At the MACE-MPA-0 (machine-learned potential) level, BaSrHfNbO6 [P4/nmm] shows a formation energy per atom of -3.2 eV per atom.
According to DFT-PBE, HfPtSi [F-43m] (on the lattice of TiPtSi) has a static dielectric constant of 18.
According to WC, ordered Ta$_{0.5}$Nb$_{0.5}$N [P$\bar{6}$m2, hexagonal] (+3.6% strain along the [1$\bar{1}$00] axis, no transverse cell relaxation) (remark: doubtful) has a DOS within ~0.2 eV of E$_F$ of 0.077 states/eV per atom.
At the DFT-r2SCAN level, TaNb2N3 [P-62m] shows a theoretical bandgap of 0.0 eV.